Relaxed structures from a DFT study of the etch step (*Ge)SiHCl2 + HF(g) → *GeH + SiHCl2F(g) (HF breaking the last Si-Ge back bond) on Ge(111), with one H on each top Ge atom

They can include metastable forms, forms that only their symmetry keeps from distorting, and reference structures, such as a clean host or a free molecule. Many lattices were held, and may come from another functional. Learned potentials proposed many of the starting structures, and made any amorphous part.

A slab (2 Cl, 1 F, 54 Ge, 19 H and 1 Si atoms), relaxed in r2SCAN+rVV10 with the first 27 atoms held:
77
Lattice="11.9997 0 0 -5.9999 10.3921 0 0 0 27.5" pbc="T T F"
H 0 0 6
H 4 0 6
H 8 0 6
H -2 3.464 6
H 2 3.464 6
H 6 3.464 6
H -4 6.928 6
H 0 6.928 6
H 4 6.928 6
Ge 0 0 7.541
Ge 4 0 7.541
Ge 8 0 7.541
Ge -2 3.464 7.541
Ge 2 3.464 7.541
Ge 6 3.464 7.541
Ge -4 6.928 7.541
Ge 0 6.928 7.541
Ge 4 6.928 7.541
Ge 0 2.309 8.358
Ge 4 2.309 8.358
Ge 8 2.309 8.358
Ge -2 5.773 8.358
Ge 2 5.773 8.358
Ge 6 5.773 8.358
Ge -4 9.237 8.358
Ge 0 9.237 8.358
Ge 4 9.237 8.358
Ge 0.003 2.31 10.795
Ge 4.002 2.311 10.789
Ge 8.002 2.31 10.79
Ge -1.998 5.773 10.796
Ge 1.998 5.771 10.798
Ge 6.005 5.78 10.801
Ge -3.999 9.238 10.8
Ge -0.001 9.234 10.79
Ge 4.007 9.236 10.801
Ge 2.006 1.157 11.611
Ge 6.002 1.151 11.591
Ge 10.002 1.155 11.609
Ge 0.001 4.617 11.625
Ge 4.006 4.619 11.609
Ge 8.004 4.617 11.615
Ge -1.997 8.081 11.615
Ge 2.003 8.082 11.609
Ge 6.005 8.084 11.644
Ge 5.994 1.144 14.022
Ge 10.001 1.157 14.049
Ge 2.008 1.156 14.053
Ge 0.002 4.617 14.07
Ge 4.011 4.604 14.055
Ge 8.005 4.617 14.057
Ge -2.002 8.082 14.058
Ge 1.993 8.09 14.055
Ge 6.022 8.091 14.102
Ge 7.994 0.013 14.83
Ge 6.016 3.438 14.829
Ge 2.006 3.463 14.849
Ge -0.001 6.929 14.849
Ge 4.001 6.924 14.83
Ge -1.995 10.39 14.844
Ge 0.005 0.023 14.852
Ge -1.998 3.46 14.851
Ge -3.981 6.914 14.871
H 4.024 0.007 16.392
H 7.958 0.034 16.376
H 0.018 0.097 16.394
H 6.021 3.374 16.372
H 9.998 3.449 16.4
H 2.02 3.468 16.399
H -3.941 6.9 16.413
H 0.011 6.934 16.399
Si 3.869 6.842 17.197
H 2.609 6.27 17.72
Cl 5.419 5.777 18.009
Cl 3.978 8.761 17.999
F -4.821 8.795 18.084
H 6.249 8.798 18.142

A slab (2 Cl, 1 F, 54 Ge, 19 H and 1 Si atoms), relaxed in r2SCAN+rVV10 with the first 27 atoms held:
77
Lattice="11.9997 0 0 -5.9999 10.3921 0 0 0 27.5" pbc="T T F"
H 0 0 6
H 4 0 6
H 8 0 6
H -2 3.464 6
H 2 3.464 6
H 6 3.464 6
H -4 6.928 6
H 0 6.928 6
H 4 6.928 6
Ge 0 0 7.541
Ge 4 0 7.541
Ge 8 0 7.541
Ge -2 3.464 7.541
Ge 2 3.464 7.541
Ge 6 3.464 7.541
Ge -4 6.928 7.541
Ge 0 6.928 7.541
Ge 4 6.928 7.541
Ge 0 2.309 8.358
Ge 4 2.309 8.358
Ge 8 2.309 8.358
Ge -2 5.773 8.358
Ge 2 5.773 8.358
Ge 6 5.773 8.358
Ge -4 9.237 8.358
Ge 0 9.237 8.358
Ge 4 9.237 8.358
Ge 0 2.311 10.794
Ge 4.001 2.313 10.797
Ge 8.003 2.312 10.793
Ge -2 5.773 10.794
Ge 2.003 5.769 10.8
Ge 5.999 5.77 10.8
Ge -4.001 9.239 10.793
Ge 0 9.236 10.789
Ge 4.001 9.237 10.795
Ge 2.001 1.155 11.608
Ge 6.003 1.152 11.6
Ge 10.002 1.154 11.613
Ge 0 4.619 11.616
Ge 4.003 4.618 11.641
Ge 8.003 4.619 11.617
Ge -1.999 8.083 11.606
Ge 2 8.082 11.606
Ge 6.002 8.08 11.615
Ge 2.004 1.148 14.05
Ge 6.004 1.144 14.037
Ge -1.999 8.081 14.046
Ge 1.999 8.082 14.046
Ge 10.002 1.154 14.056
Ge -0.002 4.616 14.059
Ge 4.005 4.615 14.095
Ge 8.007 4.621 14.062
Ge 6.008 8.081 14.059
Ge 6.019 3.443 14.835
Ge 1.994 3.452 14.843
Ge 0.002 6.927 14.838
Ge 4.001 6.94 14.838
Ge -5.996 10.39 14.841
Ge -1.994 10.388 14.833
Ge 2.004 10.387 14.837
Ge -1.998 3.46 14.853
Ge -3.99 6.93 14.851
H 1.966 3.429 16.394
H 6.061 3.369 16.384
H -1.997 3.457 16.403
H -3.958 6.945 16.397
H 0.004 6.928 16.388
H 3.976 6.994 16.382
H -5.989 10.388 16.391
H -1.991 10.388 16.383
H 1.999 10.386 16.387
H 3.927 4.524 17.442
F 6.079 5.733 17.82
Si 4.842 4.997 18.481
Cl 5.544 3.436 19.559
Cl 3.903 6.323 19.687

A slab (2 Cl, 1 F, 54 Ge, 19 H and 1 Si atoms), relaxed in r2SCAN+rVV10 with the first 27 atoms held:
77
Lattice="11.9997 0 0 -5.9999 10.3921 0 0 0 27.5" pbc="T T F"
H 0 0 6
H 4 0 6
H 8 0 6
H -2 3.464 6
H 2 3.464 6
H 6 3.464 6
H -4 6.928 6
H 0 6.928 6
H 4 6.928 6
Ge 0 0 7.541
Ge 4 0 7.541
Ge 8 0 7.541
Ge -2 3.464 7.541
Ge 2 3.464 7.541
Ge 6 3.464 7.541
Ge -4 6.928 7.541
Ge 0 6.928 7.541
Ge 4 6.928 7.541
Ge 0 2.309 8.358
Ge 4 2.309 8.358
Ge 8 2.309 8.358
Ge -2 5.773 8.358
Ge 2 5.773 8.358
Ge 6 5.773 8.358
Ge -4 9.237 8.358
Ge 0 9.237 8.358
Ge 4 9.237 8.358
Ge 0 2.312 10.795
Ge 3.998 2.316 10.798
Ge 7.997 2.304 10.79
Ge -2 5.771 10.793
Ge 1.999 5.773 10.797
Ge 6.001 5.777 10.799
Ge -3.999 9.244 10.792
Ge 0.001 9.24 10.789
Ge 4.005 9.234 10.797
Ge 2.001 1.159 11.616
Ge 5.997 1.154 11.612
Ge 9.999 1.152 11.605
Ge 0.002 4.619 11.619
Ge 4.001 4.625 11.629
Ge 8 4.612 11.601
Ge -1.997 8.085 11.593
Ge 2.001 8.082 11.608
Ge 6.01 8.084 11.626
Ge 10 1.152 14.043
Ge 8.004 4.612 14.038
Ge -1.993 8.092 14.024
Ge 2.002 1.154 14.059
Ge 5.991 1.151 14.054
Ge 0.001 4.619 14.063
Ge 4.001 4.606 14.083
Ge 1.991 8.086 14.053
Ge 6.025 8.093 14.076
Ge 7.999 0.005 14.836
Ge 6.016 3.456 14.848
Ge 10 3.458 14.834
Ge -3.965 6.914 14.822
Ge -0.013 6.931 14.838
Ge 4.008 6.934 14.829
Ge -0.001 0.015 14.854
Ge 1.994 3.456 14.863
Ge -2.003 10.384 14.852
H -0.021 0.044 16.398
H 8.004 0.003 16.388
H 1.994 3.429 16.409
H 6.032 3.436 16.397
H 9.994 3.453 16.384
H -3.875 6.874 16.362
H -0.06 6.96 16.383
H -1.996 10.365 16.399
Si 3.984 7.131 17.191
H 3.958 8.531 17.669
F -4.49 8.926 17.933
Cl 2.387 6.16 18.032
Cl 5.7 6.302 18.031
H 7.048 8.121 18.022

A slab (2 Cl, 1 F, 54 Ge, 19 H and 1 Si atoms), relaxed in r2SCAN+rVV10 with the first 27 atoms held:
77
Lattice="11.9997 0 0 -5.9999 10.3921 0 0 0 27.5" pbc="T T F"
H 0 0 6
H 4 0 6
H 8 0 6
H -2 3.464 6
H 2 3.464 6
H 6 3.464 6
H -4 6.928 6
H 0 6.928 6
H 4 6.928 6
Ge 0 0 7.541
Ge 4 0 7.541
Ge 8 0 7.541
Ge -2 3.464 7.541
Ge 2 3.464 7.541
Ge 6 3.464 7.541
Ge -4 6.928 7.541
Ge 0 6.928 7.541
Ge 4 6.928 7.541
Ge 0 2.309 8.358
Ge 4 2.309 8.358
Ge 8 2.309 8.358
Ge -2 5.773 8.358
Ge 2 5.773 8.358
Ge 6 5.773 8.358
Ge -4 9.237 8.358
Ge 0 9.237 8.358
Ge 4 9.237 8.358
Ge -0.005 2.312 10.797
Ge 4.004 2.313 10.789
Ge 8.006 2.303 10.797
Ge -1.999 5.77 10.794
Ge 1.999 5.778 10.797
Ge 6.003 5.773 10.795
Ge -3.999 9.241 10.789
Ge 0.003 9.235 10.796
Ge 3.999 9.245 10.801
Ge 2.003 1.16 11.591
Ge 6.002 1.153 11.605
Ge 10.003 1.154 11.646
Ge 0.004 4.62 11.619
Ge 4.001 4.621 11.61
Ge 8.002 4.615 11.61
Ge -2 8.082 11.602
Ge 2.005 8.082 11.626
Ge 6.002 8.083 11.605
Ge 2.014 1.162 14.023
Ge 6.002 1.151 14.043
Ge -1.998 8.084 14.041
Ge 6.019 8.094 14.049
Ge 10.002 1.155 14.102
Ge -0.002 4.613 14.062
Ge 4.005 4.612 14.056
Ge 8.009 4.614 14.051
Ge 1.984 8.085 14.075
Ge 0.03 0.012 14.837
Ge 4.002 0 14.826
Ge 2.003 3.456 14.84
Ge 6.012 3.455 14.839
Ge -3.99 6.922 14.835
Ge -0.015 6.92 14.849
Ge 4.011 6.939 14.827
Ge -1.997 3.469 14.868
Ge 1.991 10.39 14.861
H 0.123 0.021 16.379
H 3.997 0.001 16.375
H 2.01 3.408 16.387
H 6.018 3.432 16.389
H -1.997 3.514 16.411
H -3.989 6.928 16.386
H -0.058 6.942 16.393
H 1.933 10.362 16.406
Si 4.171 6.714 17.185
H 5.188 5.716 17.58
F 9.967 1.1 17.677
H 10.077 0.18 17.762
Cl 2.387 6.129 18.008
Cl 4.767 8.448 18.167

A slab (2 Cl, 1 F, 54 Ge, 19 H and 1 Si atoms), relaxed in r2SCAN+rVV10 with the first 27 atoms held:
77
Lattice="11.9997 0 0 -5.9999 10.3921 0 0 0 27.5" pbc="T T F"
H 0 0 6
H 4 0 6
H 8 0 6
H -2 3.464 6
H 2 3.464 6
H 6 3.464 6
H -4 6.928 6
H 0 6.928 6
H 4 6.928 6
Ge 0 0 7.541
Ge 4 0 7.541
Ge 8 0 7.541
Ge -2 3.464 7.541
Ge 2 3.464 7.541
Ge 6 3.464 7.541
Ge -4 6.928 7.541
Ge 0 6.928 7.541
Ge 4 6.928 7.541
Ge 0 2.309 8.358
Ge 4 2.309 8.358
Ge 8 2.309 8.358
Ge -2 5.773 8.358
Ge 2 5.773 8.358
Ge 6 5.773 8.358
Ge -4 9.237 8.358
Ge 0 9.237 8.358
Ge 4 9.237 8.358
Ge 0.005 2.307 10.795
Ge 3.996 2.308 10.796
Ge 8.001 2.305 10.785
Ge -1.996 5.775 10.795
Ge 2.003 5.773 10.801
Ge 5.997 5.768 10.794
Ge -3.993 9.238 10.797
Ge 0.002 9.229 10.799
Ge 3.996 9.232 10.795
Ge 6 1.15 11.591
Ge 2.002 1.151 11.629
Ge 10.001 1.152 11.597
Ge 0.004 4.616 11.612
Ge 4.001 4.615 11.63
Ge 8.003 4.613 11.593
Ge -1.998 8.08 11.631
Ge 2.003 8.077 11.639
Ge 6.004 8.081 11.598
Ge 5.994 1.143 14.023
Ge 9.996 1.153 14.032
Ge 8.004 4.603 14.028
Ge 6.009 8.083 14.04
Ge 2.005 1.148 14.077
Ge 0.003 4.614 14.053
Ge 4.007 4.599 14.083
Ge -1.999 8.083 14.079
Ge 1.994 8.088 14.094
Ge 7.995 0.022 14.836
Ge 11.987 0.001 14.833
Ge 6.022 3.439 14.833
Ge -1.997 3.457 14.828
Ge 4.013 6.923 14.843
Ge 8.001 6.902 14.826
Ge 4.011 0 14.861
Ge 1.993 3.457 14.864
Ge -0.004 6.914 14.864
H 4.062 0.025 16.405
H 11.929 0.009 16.38
H 7.978 0.091 16.378
H 6.069 3.409 16.379
H 1.973 3.455 16.411
H 9.993 3.451 16.378
H 7.99 6.831 16.375
H -0.005 6.896 16.413
Si 4.262 7.015 17.211
H 5.588 7.574 17.595
H -4.771 8.612 17.641
F -4.043 9.187 17.641
Cl 4.163 5.163 18.085
Cl 2.866 8.222 18.101

A slab (2 Cl, 1 F, 54 Ge, 19 H and 1 Si atoms), relaxed in r2SCAN+rVV10 with the first 27 atoms held:
77
Lattice="11.9997 0 0 -5.9999 10.3921 0 0 0 27.5" pbc="T T F"
H 0 0 6
H 4 0 6
H 8 0 6
H -2 3.464 6
H 2 3.464 6
H 6 3.464 6
H -4 6.928 6
H 0 6.928 6
H 4 6.928 6
Ge 0 0 7.541
Ge 4 0 7.541
Ge 8 0 7.541
Ge -2 3.464 7.541
Ge 2 3.464 7.541
Ge 6 3.464 7.541
Ge -4 6.928 7.541
Ge 0 6.928 7.541
Ge 4 6.928 7.541
Ge 0 2.309 8.358
Ge 4 2.309 8.358
Ge 8 2.309 8.358
Ge -2 5.773 8.358
Ge 2 5.773 8.358
Ge 6 5.773 8.358
Ge -4 9.237 8.358
Ge 0 9.237 8.358
Ge 4 9.237 8.358
Ge -0.001 2.309 10.795
Ge 3.995 2.31 10.789
Ge 8.001 2.307 10.791
Ge -1.999 5.772 10.795
Ge 1.998 5.773 10.797
Ge 6.003 5.776 10.8
Ge -4.002 9.236 10.798
Ge -0.001 9.236 10.789
Ge 4.008 9.236 10.801
Ge 1.999 1.154 11.612
Ge 5.996 1.154 11.593
Ge 10.001 1.154 11.617
Ge 0.002 4.617 11.619
Ge 4.002 4.618 11.61
Ge 8.003 4.614 11.61
Ge -1.997 8.082 11.607
Ge 2.003 8.084 11.609
Ge 6.004 8.08 11.644
Ge 5.985 1.148 14.022
Ge -1.995 8.083 14.047
Ge 1.997 1.148 14.054
Ge 10.001 1.155 14.059
Ge 0.003 4.617 14.064
Ge 4.003 4.604 14.056
Ge 8.003 4.612 14.051
Ge 1.995 8.095 14.055
Ge 6.023 8.09 14.102
Ge 7.985 0.019 14.829
Ge 6.009 3.445 14.831
Ge -1.998 3.462 14.849
Ge -3.97 6.912 14.849
Ge 0.003 6.928 14.843
Ge 4.002 6.924 14.828
Ge -2.001 10.388 14.839
Ge -0.001 0.013 14.87
Ge 2.001 3.455 14.851
H 0.009 0.05 16.412
H 7.933 0.054 16.373
H 2.009 3.446 16.401
H 6.013 3.397 16.378
H -1.999 3.466 16.399
H -3.893 6.886 16.391
H 0.007 6.935 16.394
H -1.981 10.389 16.387
Si 3.88 6.839 17.195
H 2.783 5.998 17.721
Cl 5.627 6.038 17.995
Cl 3.677 8.706 18.014
F -4.732 8.803 18.04
H 6.787 8.009 18.107
